Computed values

At the DFT (PBEsol) level, Zr diffusion in bulk Ru (remark: the same calculation in r2SCAN missed its lab check) shows a Zr–V pair migration energy (Ru sites) of 2.42 eV.